Calculated properties

tetragonal Pr₂ZnBi₄ [P-4m2] / r2SCAN / shear modulus: 28 GPa / Young's modulus: 72 GPa
tetragonal LaRh₃P [I4mm] / r2SCAN / magnetic moment: 0.00 μB/atom
rhombohedral TiBi₂H [R3m] / optB86b-vdW / density: 9.51 g/cm³ / energy above competing phases: 64 meV/atom / states at Fermi level: 0.50 per eV per atom
Th7Te12 [P-6], (10-10) surface / r2SCAN+rVV10 / surface energy: 0.61 J/m2
orthorhombic NiSeO₄ [Cmcm], temperature: 300, mass of: Se, mass: 32.1 / Boltzmann equation in r2SCAN+U, with Se's mass set to 32.1 / mean width of the phonons, as a share of their frequency, at 300 K by the Boltzmann equation in r2SCAN+U, with one element's mass changed: 1.48 % / share of the lattice thermal conductivity that is tunnelling between modes at 300 K by the Boltzmann equation in r2SCAN+U, with one element's mass changed: 2.07 % / share of the heat-carrying phonons' scattering that is by four-phonon collisions at 300 K by the Boltzmann equation in r2SCAN+U, with one element's mass changed: 4.6 % / free path beyond which half of the heat is carried at 300 K by the Boltzmann equation in r2SCAN+U, with one element's mass changed: 35.3 nm
hexagonal K₂PbO₃ [P6₃/mcm] / HSE06 / computed band gap: 2.42 eV
UCoNi [Imma] / r2SCAN / bulk modulus: 146 GPa
tetragonal Sr₃GeO₅ (100) [P4/ncc] / r2SCAN / surface energy: 1.00 J/m2
rhombohedral Ho₃Tl₄ [R-3] / r2SCAN / shear modulus: 18 GPa / Young's modulus: 49 GPa
2H-YCuO2 [P63/mmc] / r2SCAN+U+rVV10 / volume: 15.2 Å³/atom
1T-SiTe₂ / r2SCAN / mean ε2 of the transitions between bands from 800 to 2500 nm: 7.8 / mean absorption of a small sphere in water from 700 to 1350 nm: 6.9 μm² per μm³ / mean absorption of a small sphere in water from 400 to 700 nm: 9.1 μm² per μm³
Cu3Nb2O8 [P-1] / HSE06 / volume: 11.6 Å³/atom
rhombohedral Li₂ZrTeO₆ [R3] / r2SCAN / magnetic moment: 0.00 μB/atom
BaPdIn6 [P4/mmm], (102) surface / r2SCAN / surface energy: 0.63 J/m2
ZrPd6Zn [P4/mmm] / r2SCAN, with independent particles / film's extinction coefficient k at 248 nm: 2.27 / film's refractive index n at 248 nm: 1.46
monoclinic GaCrO₃ (100) [C2/c] / r2SCAN+U / surface energy: 1.27 J/m2
monoclinic Ti₄CO₅ [C2/m] / r2SCAN, for the best-conducting or the mean polarisation (remark: above a zero of ε1 at 1.59 eV that is too damped to count) / energy of the lowest plasmon for the best-conducting or the mean polarisation: 12.44 eV
orthorhombic Au₂SiO₃ [Cmcm] / r2SCAN / volume: 15.1 Å³/atom
SrNb7O9 [P4/mmm] / r2SCAN / formation energy: -2.50 eV/atom
HfTiN [P3m1] / r2SCAN (remark: the magnetic order is undecided) / largest atomic moment: 0.10 μB / magnetisation: 0.07 T / size of the spin polarisation at Fermi level: 20 % / lead of parallel spins over the best other order: 0.0 meV per magnetic atom
orthorhombic Ga₂Ge₂S₅ [Pna2₁], temperature: 300 / PBEsol / lattice thermal conductivity in its best direction at 300 K by the Boltzmann equation in PBEsol: 2.24 W/(m K) / mean lattice thermal conductivity with one isotope of each element at 300 K by the Boltzmann equation in PBEsol: 1.89 W/(m K) / share of the heat-carrying phonons' scattering that is by four-phonon collisions at 300 K by the Boltzmann equation in PBEsol: 7.3 % / free path beyond which half of the heat is carried at 300 K by the Boltzmann equation in PBEsol: 49.3 nm / lattice thermal conductivity along a at 300 K by the Boltzmann equation in PBEsol: 2.24 W/(m K) / lattice thermal conductivity along b at 300 K by the Boltzmann equation in PBEsol: 1.96 W/(m K)
orthorhombic NiSO₄ [Cmcm], element: O, hole: whole / HSE06, with a whole hole / first inflection of the O K edge in HSE06: 532.7 eV / first peak of the O K edge in HSE06: 536.3 eV / cross-section at the first peak of the O K edge in HSE06: 1.967 Mb / tallest peak of the O K edge in HSE06: 536.3 eV
rhombohedral Tl₃AsSe₃ [R3m], temperature: 300 / Boltzmann equation in PBEsol / mean width of the phonons, as a share of their frequency, at 300 K by the Boltzmann equation in PBEsol: 19.77 %
Sc4Ir3 [R-3m] / r2SCAN+D4 / width of the hyperbolic range of photon energy: 0.00 eV / chroma C*: 17 / lightness L*: 79 / redness a*: -1 / yellowness b*: 17 / least plasma energy over polarisations: 3.61 eV